DFT results

Crystal  Symmetry  System  Theory  Remark  Result
c-Si  -  Ag_Si–Hᵢ complex, charge +1, spin 1/2, about C1 symmetry, nucleus: Ag with 1 H at 1.77 Å and 4 Si at 2.40 to 2.77 Å, part of the defect, 2.52 Å from the atom with the most spin  DFT-HSE06  -  Voronoi atomic spin population ρ 0.132 electrons; Ns↑ − Ns↓ in the atom's PAW sphere -0.001 electrons; net p-electron spin within the atom's projector augmented-wave sphere 0.027 electrons; atomic d spin population ρd (PAW sphere) 0.018 electrons
4H-SiC  -  Cl_C–V_Si complex, 4H polytype, charge +1, spin 1, on the hexagonal site of Si and the quasi-cubic site of C, about Cs symmetry, nucleus: C with 4 Si at 1.88 to 1.89 Å, 2.96 Å from the atom with the most spin, mean of 2 alike  r2SCAN on HSE06 geometries  -  Voronoi atomic spin population ρ 0.032 electrons
monoclinic HfO₂  P2₁/c, #14  C_O, charge -1, spin 1/2, on the O site with 4 Hf at a mean 2.20 Å, about C1 symmetry, nucleus: C with 4 Hf at 2.15 to 2.27 Å, part of the defect and with the most spin  r2SCAN on HSE06 geometries  this charge is never the stable one  Voronoi atomic spin population ρ 0.683 electrons
α-quartz SiO₂  P3₂21, #154  Feᵢ, charge +2, spin 2, about C1 symmetry, nucleus: Fe with 5 O at 2.00 to 2.31 Å, part of the defect and with the most spin  PBEsol on HSE06 geometries  -  Voronoi atomic spin population ρ 3.612 electrons
β-Si₃N₄  -  V_N–V_Si complex, charge 0, spin 1/2, on the N site with 3 Si at a mean 1.73 Å, about Cs symmetry, nucleus: Si with 4 N at 1.62 to 1.78 Å, 3.39 Å from the atom with the most spin, mean of 2 alike  PBEsol on HSE06 geometries  -  Voronoi atomic spin population ρ 0.003 electrons